1T-TaS2 (P-3m1), sheet, 1 layer
functional: PBEsol
electronic density of states near the Fermi level (within about 0.2 eV): 0.497 states/eV per atom

2H-AgGaO2, V_Ga^{×} center, 32-atom supercell
functional: HSE06
theoretical largest gap near EF: 0.774 eV
theoretical highest occupied to lowest unoccupied eigenvalue gap: 0.000 eV
total magnetic moment per cell: 3 Bohr magnetons
maximum local spin moment: 0.418 Bohr magnetons
expt.: undoped AgGaO2 (β, cristobalite type): band gap = 2.18 eV

tetragonal TiNb2CN2 (I4mm), (110) slab, 4.4 Å thick
functional: PBE
electronic density of states near the Fermi level (within about 0.2 eV): 0.581 states/eV per atom

monoclinic CoPtGeSi (P2_1), (100) slab, 9.5 Å thick
functional: LDA
remark: doubtful: it includes the strain energy of another functional's geometry
surface energy γ: 1.1 J/m2

GaP, (110) slab, 7.7 Å thick
functional: SCAN
theoretical band gap: 1.5 eV
expt.: bulk GaP (zinc blende, F-43m): band gap = 2.26 eV (indirect)

ZnWO4 (C2/c)
functional: LDA
formation energy: -2.3 eV per atom
expt.: ZnWO4 (sanmartinite, P2/c): formation enthalpy = -294.6 kcal/mol, or -2.129 eV/atom (298 K)

HfZr3Ge2Si6 (C2)
functional: PBE
remark: doubtful: it includes the strain energy of another functional's geometry
formation energy: -0.5 eV per atom

LaSi2NbO8 (I-4m2), In substituting for Si (site 2 of 2), 1 in 6
functional: PBE
remark: doubtful: it includes the strain energy of another functional's geometry
substitution energy: 6.7 eV

B1 RbCl, (001) slab, 16.4 Å thick
functional: PBEsol
theoretical band gap: 4.8 eV
expt.: bulk RbCl (NaCl type, Fm-3m): band gap = 8.2 eV

rhombohedral SnBiSbTe4 (R3m)
functional: HSEsol
remark: doubtful: the step to a band edge, which was taken from another method's bands, may not hold here
theoretical Eg (direct): 0.442 eV

HfNb2Zr3Zn6 (Cmm2)
functional: PBEsol
formation energy: -0.1 eV per atom

InGaZnO4 (Imma), neutral Zn-on-In antisite, 28-atom cell
functional: PBEsol
total magnetic moment per cell: 1 Bohr magnetons
maximum local spin moment: 0.124 Bohr magnetons